Al2 La1 Lu1 O6 (#155) by SevenNet-0 (machine-learned potential) => lowest optical phonon frequency at Γ (imaginary shown as negative) -128.0 cm^-1
Ge1 Mg2 O6 Ti1 (#146) by DFT-PBEsol => lowest optical phonon frequency at Γ (imaginary shown as negative) 197.9 cm^-1, orientationally averaged electronic relative permittivity ε_r,∞ 4.295, n_∞ (orientational average) 2.072, double refraction (n_e − n_o) -0.219